At the r2SCAN + dilute-defect thermodynamics level, lutetium monosilicide [Cmcm] (Lu-rich by 0.2 at.%) (remark: this method missed its lab check on diffusion in compounds) shows an effective activation energy at 300 °C of diffusion by the Lu vacancy, formation plus migration (along b) of 6.79 eV, an effective activation energy at 300 °C of diffusion by the Lu interstitial, formation plus migration (along b) of 6.69 eV and an effective activation energy at 300 °C of diffusion by the Si interstitial, formation plus migration (along b) of 6.62 eV.